O monovacancy near the interface of Al2O3-capped, As-terminated GaAs(001), interface 1 (upper GaAs(001), As-terminated, against Al2O3) + 2.5 Å into a-Al2O3, site with 3 bonded Al
functional: r2SCAN meta-GGA
remark: one site in one model; one charge is only metastable; the same calculation in HSE06 missed its lab check
transition level above valence band of GaAs (+1/0): -0.82 eV

near-interface V_Ga at HfO2/GaAs(110), 5.0 Å into the GaAs from interface 2, lower (110) GaAs surface against HfO2, 4 As nearest neighbours
functional: HISS
remark: one site in one model; a metastable level in HSE06; a broken-symmetry spin state; the same calculation in HSE06 missed its lab check
transition level above valence band of GaAs (-1/-2): 0.60 eV